Computed values

We ran HSE06 on NbCaO₂ in R3̄m and found that its computed band gap is 0.00 eV. We ran HSE06 on GaCoSc₂Ge in C2/m (-4.5% strain applied along the [100] axis) and found that its computed band gap is 0.00 eV. When RhCa₂O₄ in I4/mmm is calculated with r2SCAN+SOC, the computed band gap is 0.00 eV. When RhNiCu2Al4 in Imm2 is calculated with HSE06, the computed band gap is 0.00 eV. When GaTi₂ in Cmcm ([001], [100] shear strain component = +4.5%) is calculated with LDA, the computed band gap is 0.00 eV. When CuLaO₃ in Pm3̄m is calculated with HSE12s, the computed band gap is 0.00 eV. We ran r2SCAN on C₂₀H₈Cl₄N₂ in P2₁/c (4 GPa) and found that its computed band gap is 0.29 eV. We ran TM on SiSe₂ in C2 and found that its computed band gap is 2.24 eV. In the lab, SiSe2 (phase not stated) shows a band gap of 2.4 eV. We ran MGGAC on CoTiSi in Pnma (biaxially strained by -0.8% in the (001) plane) and found that its computed band gap is 0.00 eV. We ran HSE06 on Cu₃K₂FrSb₂ in R3̄m and found that its computed band gap is 1.72 eV. When Sn₂NiPd in P2₁/m (6 GPa) is calculated with HSE06, the computed band gap is 0.00 eV. We ran HSE06 on Mg3SnSe2Te2 in R3m (-2.4% biaxial strain in the (11-20) plane) and found that its computed band gap is 0.50 eV. When ZnTl3AsSe4 in P1 (+0.5% biaxial strain in the (001) plane) is calculated with HSEsol, the computed band gap is 0.68 eV. When GaPdRhNi in F4̄3m (biaxially strained by -1% in the (001) plane) is calculated with LDA, the computed band gap is 0.00 eV. When Zn₂GeO₄ in I4̄2d (2.5 GPa) is calculated with HSE06, the computed band gap is 3.94 eV. Experimentally, Zn2GeO4 (R-3) at ambient pressure has a band gap of 4.68 eV. We ran rev-vdW-DF2 on V₂MgO₂F₈ in C2/m (biaxially strained by -1% in the (001) plane) and found that its computed band gap is 3.20 eV.